BN (boron nitride) [No. 216], vanadium at the B position, charge -1, spin 3/2, about C3v symmetry, nucleus: B with 4 N at 1.51 to 1.59 Å, 2.6 Å from the atom with the most spin, mean of 6 alike by HSE06 (remark: in a test radical the isotropic part was over 25% off the all-electron value) → isotropic hyperfine parameter a for ¹¹B 5.20 MHz, axial part b of the boron-11 hyperfine tensor (where A∥ = a + 2b) 1.06 MHz